Calculations on V16N17 (P-6m2) with r2SCAN meta-GGA yield a shear modulus G of 262 GPa and a Young modulus of 629 GPa.

With RPBE, we obtain for the (112) surface of Pd8AsS (P-4) a H adsorption energy (RPBE) of -0.39 eV.

Calculations on trigonal Pb6Ba3Te2Se7 (P-31m) with r2SCAN+rVV10 yield a bulk modulus of 47 GPa.

With evGW0, we obtain for monoclinic RhPtLiO4 (P21/m) a calculated band gap of 2.14 eV.

With HSE06+D3, we obtain for triclinic Re7IrTe8Se8Cl32 (P1) a calculated fundamental gap including spin–orbit effects of 1.89 eV, a ρ of 4.77 g/cc and a signed distance to the hull of all other phases (positive above) of 37 meV atom⁻¹.

Calculations on a (010) slab of orthorhombic GeMoO4 (P21212) with r2SCAN+U yield a surface energy per unit area of 1.33 J m⁻².

Calculations on trigonal SnPbTa6Zr3C7 (P-3m1) with r2SCAN meta-GGA yield a formation energy from the elements of -0.70 eV atom⁻¹.

With r2SCAN+U+rVV10, we obtain for Ba6Ca2La6AgW6O36 (P-1) a calculated band gap of 0.72 eV.

With r2SCAN meta-GGA, we obtain for Sc3RuBr4 (Pnma) a shear modulus G of 12 GPa and a Young modulus of 29 GPa.

Calculations on triclinic zirconium(II) chloride (ZrCl2) (P-1) with r2SCAN+rVV10 yield a ρ of 3.80 g/cc, a signed distance to the hull of all other phases (positive above) of 77 meV atom⁻¹ and an energy of cohesion of 4.83 eV atom⁻¹.

With r2SCAN meta-GGA, we obtain for orthorhombic Ga3O4F (Pnnm) a magnetization M of 0.00 Bohr magnetons per atom.

Calculations on a (031) slab of orthorhombic Ti3BO (Pmn21) with GGA-PBEsol yield a surface energy per unit area of 2.55 J m⁻².

With GGA-PBEsol, we obtain for monoclinic AgIrSm2 (P21/m) a shear modulus G of 25 GPa and a Young modulus of 69 GPa.

Calculations on tetragonal AgYBa2O3Te (P-421m) with SCAN yield a calculated min. direct gap of 2.07 eV.

With r2SCAN meta-GGA, we obtain for monoclinic AuLa2Si2 (C2/m) an average volume per atom of 24.4 Å³ per atom.

Calculations on cubic V2Sr3Si3O12 (Ia-3d) (ion: Cu, by: interstitial, directions: 1) with r2SCAN+U (on a learned potential's structures, which DFT didn't relax again where its forces were small, with any size correction from that potential's own relaxations) yield a lowest energy barrier for long-range migration of interstitial Cu of 0.4 eV.